Calculated properties

Compound, Symmetry, Functional, Local magnetic moment on Gd excluding the Pr 4f moments [μB]
Al₄GdPr₃O₁₂, R32, r²SCAN, 6.89